{"formula": "BaSrLa2CoTe2O12", "sg": "#146", "xc": "B3PW91", "magnetic moment [μB per atom]": 0.16}
{"formula": "(100)-oriented TiNi3Al4 surface", "sg": "#139", "case": "9.7 Å thick layer", "xc": "HSEsol", "remark": "doubtful: it includes the strain energy of another functional's geometry", "surface energy [J/m²]": 1.96}